DFT results

Mg₁₄NiSn (space group P6̄m2, hexagonal), neutral vacancy on the magnesium sublattice (next to 10 Mg and 2 Ni), 32-site supercell | GGA-PBEsol | N(E) within ~0.4 eV of EF: 0.383 states/eV per atom
Cd₆SeTe₅ (space group P1, triclinic), neutral vacancy on the tellurium sublattice (site 4 of 5), 24-atom host supercell, chemical potentials taken from the elemental phases | mBEEF (remark: doubtful: it includes the strain energy of another functional's geometry) | ΔEf: 2.53 eV